Calculated properties

When Be<sub>3</sub>MgH<sub>4</sub>F<sub>4</sub> (C2, monoclinic) is calculated with r2SCAN meta-GGA, the enthalpy of formation is -1.77 eV per atom.
When WVTi (P4/nmm, tetragonal) is calculated with PBEsol+DMFT, the largest long-lived d-shell local moment in the paramagnetic state is 0.241 μB, the highest instantaneous on-site magnetic moment of the d electrons is 1.843 μB and the quasiparticle mass enhancement is 1.175.
When MgSc2Hf (P4/mmm) is calculated with r2SCAN meta-GGA, the basal-plane ρλ is 13.05 10⁻¹⁶ Ω m² and the bulk resistivity × MFP, c direction is 69.22 10⁻¹⁶ Ω m².
When K2LiAlH6 (Fm-3m) is calculated with r2SCAN+D3(BJ)-ATM, the average high-frequency dielectric constant is 3.284, the isotropically averaged refractive index n(λ → ∞) is 1.812 and the linear birefringence (e-ray index minus o-ray index) is 0.000.